Relaxed structures from a DFT study of AlH(N(CH3)2)2 adsorbed on Al-terminated NiAl(100)

They can include metastable forms and reference structures, such as a clean host or a free molecule. Learned potentials proposed many of the starting structures, and made any amorphous part.

A slab (Al49C4H13N2Ni36), relaxed in rev-vdW-DF2 with the first 48 atoms held:
104
Lattice="10.3862 0 0 -3.9947 9.5872 0 0 0 25" pbc="T T F"
Al 1.997 0.4 6
Al 5.992 1.198 6
Al -0.399 1.997 6
Al 3.595 2.796 6
Al 7.59 3.595 6
Al 1.198 4.394 6
Al 5.193 5.193 6
Al -1.198 5.992 6
Al 2.796 6.791 6
Al 6.791 7.59 6
Al 0.399 8.389 6
Al 4.394 9.188 6
Ni 0 0 7.44
Ni 3.995 0.799 7.44
Ni 7.989 1.598 7.44
Ni 1.598 2.397 7.44
Ni 5.593 3.196 7.44
Ni -0.799 3.995 7.44
Ni 3.196 4.794 7.44
Ni 7.19 5.593 7.44
Ni 0.799 6.392 7.44
Ni 4.794 7.19 7.44
Ni -1.598 7.989 7.44
Ni 2.397 8.788 7.44
Al 1.997 0.4 8.881
Al 5.992 1.198 8.881
Al -0.399 1.997 8.881
Al 3.595 2.796 8.881
Al 7.59 3.595 8.881
Al 1.198 4.394 8.881
Al 5.193 5.193 8.881
Al -1.198 5.992 8.881
Al 2.796 6.791 8.881
Al 6.791 7.59 8.881
Al 0.399 8.389 8.881
Al 4.394 9.188 8.881
Ni 0 0 10.321
Ni 3.995 0.799 10.321
Ni 7.989 1.598 10.321
Ni 1.598 2.397 10.321
Ni 5.593 3.196 10.321
Ni -0.799 3.995 10.321
Ni 3.196 4.794 10.321
Ni 7.19 5.593 10.321
Ni 0.799 6.392 10.321
Ni 4.794 7.19 10.321
Ni -1.598 7.989 10.321
Ni 2.397 8.788 10.321
Al 1.979 0.385 11.747
Al -0.402 1.967 11.749
Al 3.6 2.828 11.736
Al 1.208 4.41 11.739
Al 6.005 1.18 11.758
Al 7.58 3.606 11.751
Al 5.187 5.235 11.833
Al -1.205 5.996 11.755
Al 2.83 6.801 11.806
Al 6.757 7.578 11.809
Al 0.41 8.389 11.761
Al 4.4 9.153 11.807
Ni 3.978 0.841 13.129
Ni 1.611 2.405 13.131
Ni -0.798 3.965 13.128
Ni 7.983 1.617 13.221
Ni 5.599 3.18 13.175
Ni 0.797 6.4 13.218
Ni -1.596 7.984 13.218
Ni 3.174 4.818 13.277
Ni 7.204 5.61 13.296
Ni 2.398 8.759 13.335
Ni 6.399 9.551 13.325
Ni 4.793 7.192 13.628
Al 2.039 0.471 14.56
Al 5.933 1.226 14.59
Al -0.364 2.032 14.583
Al 3.579 2.788 14.589
Al 7.621 3.58 14.603
Al 1.153 4.326 14.56
Al -1.127 5.933 14.58
Al 0.331 8.45 14.578
Al 4.364 9.334 14.647
Al 5.222 5.031 14.725
Al 2.609 6.733 14.733
Al 6.988 7.609 14.735
Al 4.792 7.19 16.195
H 4.437 8.967 16.316
N 2.971 6.823 16.782
N 6.613 7.559 16.781
H 0.021 0.086 17.023
H 3.358 4.743 17.043
H 2.346 8.85 17.036
H 7.052 5.492 17.054
H 1.702 5.257 17.491
C 2.769 5.546 17.507
C 7.285 6.461 17.515
H -2.005 6.603 17.505
H 1.15 7.628 17.544
C 2.228 7.872 17.517
C -3.49 8.817 17.511
H -2.402 9.005 17.54
H 3.086 5.654 18.56
H 6.945 6.445 18.567
H 2.594 7.938 18.558
H 6.529 8.744 18.551

A slab (Al49C4H13N2Ni36), relaxed in rev-vdW-DF2 with the first 48 atoms held:
104
Lattice="10.3862 0 0 -3.9947 9.5872 0 0 0 25" pbc="T T F"
Al 1.997 0.4 6
Al 5.992 1.198 6
Al -0.399 1.997 6
Al 3.595 2.796 6
Al 7.59 3.595 6
Al 1.198 4.394 6
Al 5.193 5.193 6
Al -1.198 5.992 6
Al 2.796 6.791 6
Al 6.791 7.59 6
Al 0.399 8.389 6
Al 4.394 9.188 6
Ni 0 0 7.44
Ni 3.995 0.799 7.44
Ni 7.989 1.598 7.44
Ni 1.598 2.397 7.44
Ni 5.593 3.196 7.44
Ni -0.799 3.995 7.44
Ni 3.196 4.794 7.44
Ni 7.19 5.593 7.44
Ni 0.799 6.392 7.44
Ni 4.794 7.19 7.44
Ni -1.598 7.989 7.44
Ni 2.397 8.788 7.44
Al 1.997 0.4 8.881
Al 5.992 1.198 8.881
Al -0.399 1.997 8.881
Al 3.595 2.796 8.881
Al 7.59 3.595 8.881
Al 1.198 4.394 8.881
Al 5.193 5.193 8.881
Al -1.198 5.992 8.881
Al 2.796 6.791 8.881
Al 6.791 7.59 8.881
Al 0.399 8.389 8.881
Al 4.394 9.188 8.881
Ni 0 0 10.321
Ni 3.995 0.799 10.321
Ni 7.989 1.598 10.321
Ni 1.598 2.397 10.321
Ni 5.593 3.196 10.321
Ni -0.799 3.995 10.321
Ni 3.196 4.794 10.321
Ni 7.19 5.593 10.321
Ni 0.799 6.392 10.321
Ni 4.794 7.19 10.321
Ni -1.598 7.989 10.321
Ni 2.397 8.788 10.321
Al 7.595 3.565 11.742
Al 1.978 0.376 11.796
Al 5.986 1.185 11.765
Al -0.404 1.966 11.761
Al 3.597 2.779 11.761
Al 1.199 4.418 11.751
Al 5.189 5.22 11.755
Al -1.178 6.017 11.761
Al 2.797 6.807 11.803
Al 6.803 7.607 11.786
Al 0.403 8.4 11.794
Al 4.381 9.185 11.784
Ni -0.797 3.971 13.145
Ni 7.218 5.548 13.147
Ni 1.585 2.423 13.161
Ni 5.596 3.231 13.162
Ni 3.203 4.791 13.204
Ni 3.938 0.766 13.325
Ni 8.015 1.568 13.297
Ni 0.81 6.447 13.306
Ni 4.786 7.244 13.317
Ni 2.4 8.774 13.316
Ni 6.287 9.57 13.338
Ni -1.503 7.997 13.371
Al 5.964 1.272 14.503
Al 1.912 0.441 14.619
Al -0.37 2.051 14.611
Al 3.583 2.826 14.59
Al 7.594 3.596 14.597
Al 1.185 4.38 14.584
Al 5.233 5.181 14.589
Al -1.202 5.91 14.559
Al 6.843 7.527 14.558
Al 2.83 6.656 14.724
Al 0.461 8.421 14.802
Al 4.323 9.196 14.797
N 0.7 8.416 16.798
N 4.11 9.105 16.794
H 4.896 0.944 17.027
H 7.1 1.389 17.027
Al 2.602 7.784 16.992
H 0.175 6.36 17.064
H 5.391 7.413 17.052
H -1.168 7.514 17.33
H 6.182 9 17.322
C 4.39 0.092 17.507
H 3.305 0.305 17.488
C 7.897 0.8 17.505
H 8.815 1.415 17.487
C -0.086 7.348 17.476
C 5.25 8.424 17.467
H 5.053 8.325 18.548
H 4.716 0.027 18.56
H 7.621 0.61 18.558
H 0.134 7.338 18.557
H 2.679 7.421 18.56
